Simulation summary

Compound & Space group & Theory & Result \\
\hline
hexagonal Ca-Cu-Al compound CaCu$_3$Al$_2$ & P6/mmm, hexagonal & DFT-r2SCAN & volume per atom 16.1 Å^3/atom \\
Sm3SnN & Pm-3m & DFT-r2SCAN & minimum anti-site pair energy 4.75 eV \\